| Formula | Case | Theory | Remark | Result |
|---|---|---|---|---|
| amorphous Al<sub>2</sub>O<sub>3</sub> surface with an OH density of 7.2 nm⁻² | reaction MoF6 → MoF5* + F* at a full inhibitor layer of (dimethylamino)trimethylsilane (bound by SiMe3(NMe2) + H* → SiC3H9* + C2H7N; 2.7 per nm²), in-plane cell area 1.11 nm², pressure of the gas 10 Pa | transition-state theory on r²SCAN+rVV10 | not checked against measurements; one patch of a glass that a learned potential made; the slab has a lower form; with estimated vibrations | log10 of the net rate per site in s⁻¹ at 250 °C, ignoring competing reactions -18.3; log10 of the net rate per site in s⁻¹ at 400 °C, ignoring competing reactions -14.5; log10 of the net rate per site in s⁻¹ at 550 °C, ignoring competing reactions -12.3 |
| amorphous SiO2 with 4.1 OH per nm² | reaction O-H* + Ru(dmpd)2 → O-Ru(dmpd)* + Hdmpd (Ru(dmpd)2 = bis(2,4-dimethylpentadienyl)ruthenium) at a full inhibitor layer of bis(dimethylamino)dimethylsilane (bound by SiMe2(NMe2)2 + H* → SiC4H12N* + C2H7N; 2.1 per nm²), less one molecule per cell,, 1.45 nm² cell, gas at 10 Pa | transition-state theory on r²SCAN+rVV10 | not checked against measurements; one patch of a glass that a learned potential made; the reference layer relaxed to a lower form; the slab has a lower form; with estimated vibrations | log10 of the net rate per site in s⁻¹ at 150 °C, ignoring competing reactions -7.6; log10 of the net rate per site in s⁻¹ at 250 °C, ignoring competing reactions -6.2; log10 of the net rate per site in s⁻¹ at 350 °C, ignoring competing reactions -5.4 |